Simulation summary

formula; system; theory; remark; harmonic vibrational frequency [cm^-1]
bare ruthenium (0001) substrate; "band of the N-N stretch of NH2 bonded to N and Ru (mixed with the skeletal bend at Ru bonded to N and 9 Ru; one mode per cell) at the reacting site after the step N2H4 → NHNH2* + H* (N2H4 dissociates at a bond to H), 1.0 nm² supercell"; DFT (PBEsol); "such values missed their lab check in r2SCAN+rVV10; the product may have lower forms"; 917